DFT results

At the r2SCAN+rVV10 level, the (100) orthorhombic Cu2CdSiTe2Se2 surface in Fmm2 shows a surface energy per unit area of 0.64 J/m^2.

According to r²SCAN, the (01-12) phenakite-type Be2GeO4 surface has a surface energy per unit area of 1.44 J/m^2.

According to r²SCAN, the (012) surface of ReMnB4 in Pmmn has a surface energy per unit area of 3.06 J/m^2.

According to r2SCAN+U, the (112) double perovskite NiMnIn2O6 surface has a surface energy per unit area of 1.33 J/m^2.

According to r2SCAN+rVV10, the (10-11) surface of Bi4CuRh4SnIr3Te3Se8 in R3 (remark: may be polar) has a surface energy per unit area of 1.22 J/m^2.

According to r2SCAN+rVV10, the (010) surface of Cs3RbTe3S3 in P1 (remark: perhaps lowered by a distortion) has a surface energy per unit area of 0.36 J/m^2.

At the r²SCAN level, the (101) tetragonal Fe3Ni surface in P4/mmm shows a surface energy per unit area of 2.40 J/m^2.

According to r2SCAN+rVV10, the (02-21) rhombohedral Tl3AsS3 surface in R3m has a surface energy per unit area of 0.35 J/m^2.

According to r²SCAN, the (22-43) hexagonal LiCd2 surface in P6222 has a surface energy per unit area of 0.62 J/m^2.

According to r²SCAN, the (111) cubic K2BiIrO6 surface in Fm-3m has a surface energy per unit area of 0.37 J/m^2.

At the r2SCAN+rVV10 level, the (105) orthorhombic EuBe8As2P4 surface in Immm shows a surface energy per unit area of 0.84 J/m^2.

According to r2SCAN+U, the (11-20) hexagonal Ni4SiO7 surface in P63 has a surface energy per unit area of 1.23 J/m^2.

At the r²SCAN level, the (100) orthorhombic lead niobate surface in Pbcn shows a surface energy per unit area of 0.37 J/m^2.

According to r²SCAN, the (102) tetragonal Zn2GaTaN4 surface in I-4 (remark: may be polar) has a surface energy per unit area of 2.03 J/m^2.

According to GGA-PBEsol, the (112) surface of SiO2 in Cc (remark: may be polar) has a surface energy per unit area of 1.67 J/m^2. As measured, SiO2 (amorphous) has a mean surface energy of 0.26 J/m² (296 K, total surface energy, anhydrous, heat of solution).

According to r²SCAN, the (001) tetragonal HgGa2SiAs4 surface in I-4 (remark: may be polar) has a surface energy per unit area of 0.73 J/m^2.